Formula & Space group & System & Functional & Remark & Result \\
\hline
Ruddlesden-Popper-type Sr₃Ti₂O₇ with lead substituting for 4 of the strontium atoms in 2 formula units & - & lowest arrangement found, stress-free, space group C2/m, the ideal Ruddlesden-Popper cell's axes a ≤ b & r²SCAN+rVV10 & not checked against measurements; functionals give different space groups & unit-cell dimension a 3.886 Å; lattice parameter b 4.046 Å; lattice parameter c 20.395 Å; volume per f.u. 159.29 Å³; average cation–anion–cation bond angle between linked octahedra 172.5 deg; maximum absolute deviation of the lattice angles α, β, γ from 90° 6.5 deg \\
zb-AlN:B with B on 6.25% of cation sites & - & fully relaxed, single Al₄₅B₃N₄₈ SQS & DFT (PBEsol) & not checked against measurements & a-axis length 4.331 Å \\
Rb₂LaNb₂O₇ & Cmcm & unit cell chosen so that a > b > c & r2SCAN meta-GGA & - & unit cell dimension a 22.425 Å; lattice parameter b 5.706 Å; lattice parameter c 5.692 Å \\
polar orthorhombic Hf₀.₅Zr₀.₅O₂ (space group Pca2_1) with 6.25% of the cations replaced by Sc and 6.25% by Ta & - & fully relaxed, single Hf₁₄Zr₁₄Sc₂Ta₂O₆₄ SQS & r²SCAN+rVV10 & not checked against measurements & a-axis length 5.240 Å; lattice constant b 5.025 Å; lattice constant c 5.052 Å \\
TiO₂ (rutile) & - & (101) film at -3% biaxial strain, space group P21/c, the ideal rutile cell's axes & r²SCAN+rVV10 & not checked against measurements & unit-cell dimension a 4.523 Å; lattice parameter b 4.446 Å; lattice parameter c 2.971 Å; volume per f.u. 29.84 Å³; maximum absolute deviation of the lattice angles α, β, γ from 90° 2.8 deg \\
polar orthorhombic (Pca21) HfO2 with La on 12.5% of the cation sites, Ti on 6.25% of the cation sites and compensating vacancies on 3.12% of the O sites & - & stress-free, one quasi-random Hf26La4Ti2O62 cell & DFT-LDA & not checked against measurements; the polar phase is strongly distorted & a-axis length 5.204 Å; lattice constant b 5.076 Å; lattice constant c 5.057 Å \\
polar orthorhombic ZrO₂ (space group Pca2_1) with 3.12% of the cations replaced by Mg and 3.12% by W & - & fully relaxed, single Zr₃₀MgWO₆₄ SQS & DFT-LDA & not checked against measurements & a-axis length 5.205 Å; lattice constant b 5.006 Å; lattice constant c 5.025 Å \\
polar orthorhombic HfO₂ (space group Pca2_1) with 6.25% of the cations replaced by Mg and 12.5% by Ta & - & fully relaxed, single Hf₂₆Ta₄Mg₂O₆₄ SQS & DFT-LDA & not checked against measurements & a-axis length 5.169 Å; lattice constant b 4.951 Å; lattice constant c 4.981 Å \\
rutile-type TiO₂ with 1 Zn and 2 Sb substituted on the Ti sublattice per 8-formula-unit cell & - & stress-free Imm2 phase, lowest-energy configuration sampled, parent rutile axes ordered a ≤ b & r²SCAN+rVV10 & not checked against measurements & unit-cell dimension a 4.620 Å; lattice parameter b 4.620 Å; lattice parameter c 3.021 Å; volume per f.u. 32.23 Å³; maximum absolute deviation of the lattice angles α, β, γ from 90° 0.3 deg \\
perovskite (SrTiO₃)_8 cell with La occupying 1 and Li occupying 1 of the Sr positions & - & lowest arrangement found, stress-free, space group Amm2, pseudocubic axes a ≤ b ≤ c & DFT (PBEsol) & not checked against measurements & unit-cell dimension a 3.848 Å; lattice parameter b 3.904 Å; lattice parameter c 3.904 Å; volume per f.u. 58.65 Å³; average cation–anion–cation bond angle between linked octahedra 165.9 deg; maximum absolute deviation of the lattice angles α, β, γ from 90° 0.6 deg \\
SrZrO₃ in its perovskite form & - & (110) film, -2% biaxial epitaxial strain, Pnma, apc ≤ bpc & DFT (PBEsol) & not checked against measurements & unit-cell dimension a 4.088 Å; lattice parameter b 4.088 Å; lattice parameter c 4.008 Å; volume per f.u. 66.92 Å³; average cation–anion–cation bond angle between linked octahedra 153.9 deg; maximum absolute deviation of the lattice angles α, β, γ from 90° 2.2 deg \\
zinc blende AlN with Er on 25% of the cation sites & - & stress-free, one quasi-random Al36Er12N48 cell & r²SCAN+rVV10 & not checked against measurements & a-axis length 4.568 Å \\
lanthanum- and titanium-doped Pca2_1 Hf₀.₅Zr₀.₅O₂ with the two dopants on 6.25% and 3.12% of the cation sites respectively and 1.56% of the O sites vacant for charge compensation & - & fully relaxed, single Zr₁₅Hf₁₄La₂TiO₆₃ SQS & r2SCAN meta-GGA & not checked against measurements & a-axis length 5.291 Å; lattice constant b 5.075 Å; lattice constant c 5.118 Å \\
rutile-type TiO₂ with 2 Ga and 1 Mo substituted on the Ti sublattice per 8-formula-unit cell & - & stress-free Imm2 phase, lowest-energy configuration sampled, parent rutile axes ordered a ≤ b & DFT (PBEsol) & not checked against measurements & unit-cell dimension a 4.609 Å; lattice parameter b 4.609 Å; lattice parameter c 2.957 Å; volume per f.u. 31.39 Å³; maximum absolute deviation of the lattice angles α, β, γ from 90° 1.7 deg \\
cubic rocksalt (B1) Al₀.₈₃Sc₀.₁₇N with 8.33% indium substitution on the cation sublattice & - & fully relaxed, single Al₃₆Sc₈In₄N₄₈ SQS & r²SCAN+rVV10 & not checked against measurements & a-axis length 4.186 Å \\
O-doped wurtzite Al₀.₇₅Sc₀.₂₅N with O on 6.25% of anion sites and charge-compensating vacancies on 2.08% of cation sites & - & (0001)-oriented film at -1% biaxial strain, single Al₃₅Sc₁₂N₄₅O₃ special quasirandom structure & r2SCAN meta-GGA & not checked against measurements & a-axis length 3.193 Å; lattice constant c 5.058 Å \\
layered hexagonal (held flat) AlN with Sc on 33.3% of the cation sites & - & clamped to the wurtzite phase's (0001) plane at -1% biaxial strain, one quasi-random Al32Sc16N48 cell & r²SCAN+rVV10 & not checked against measurements & a-axis length 3.229 Å; lattice constant c 4.530 Å \\
polar Pca2₁ phase of HfO₂ with 6.25 cat.% Lu and compensating vacancies on 1.56% of O sites & - & (001)-oriented film at 0% biaxial strain, single Hf₃₀Lu₂O₆₃ special quasirandom structure & r²SCAN+rVV10 & not checked against measurements & a-axis length 5.238 Å; lattice constant b 5.029 Å; lattice constant c 5.067 Å \\
layered hexagonal AlN alloyed with Mg and Zr (12.5% and 12.5% of the cation sublattice, respectively), flat layers imposed & - & fully relaxed, single Al₃₆Mg₆Zr₆N₄₈ SQS & r²SCAN+rVV10 & not checked against measurements & a-axis length 3.382 Å; lattice constant c 4.273 Å \\
planar-constrained hexagonal h-GaN with 16.7% of the cations replaced by In & - & fully relaxed, single Ga₄₀In₈N₄₈ SQS & r²SCAN+rVV10 & not checked against measurements & a-axis length 3.368 Å; lattice constant c 4.777 Å \\
polar orthorhombic (Pca21) Hf0.5Zr0.5O2 with In on 6.25% of the cation sites and Ta on 6.25% of the cation sites & - & stress-free, one quasi-random Hf14Zr14In2Ta2O64 cell & HSE06 hybrid DFT & not checked against measurements & a-axis length 5.259 Å; lattice constant b 5.038 Å; lattice constant c 5.072 Å \\
layered hexagonal GaN alloyed with Mg and Hf (25% and 25% of the cation sublattice, respectively), flat layers imposed & - & fully relaxed, single Ga₂₄Mg₁₂Hf₁₂N₄₈ SQS & r²SCAN+rVV10 & not checked against measurements & a-axis length 3.497 Å; lattice constant c 4.522 Å \\
planar-constrained hexagonal h-GaN with 16.7% of the cations replaced by Lu & - & lattice-matched in plane to wurtzite (0001), biaxially strained by +2%, one SQS supercell (Ga₄₀Lu₈N₄₈) & DFT (PBEsol) & not checked against measurements & a-axis length 3.334 Å; lattice constant c 4.850 Å \\
wurtzite BeO alloyed with Zn at 8.33% of the cation sites & - & fully relaxed, single Be₄₄Zn₄O₄₈ SQS & HSE06 hybrid DFT & not checked against measurements & a-axis length 2.735 Å; lattice constant c 4.430 Å \\